First-principles data

According to PBEsol, CaY2Cu2Au (I4mm) has an E_form of -0.38 eV/atom.
According to DD-RSH-CAM, CsRbTe (P4/nmm) (-3% biaxial strain in the (001) plane) has a theoretical minimum direct energy gap of 3.727 eV.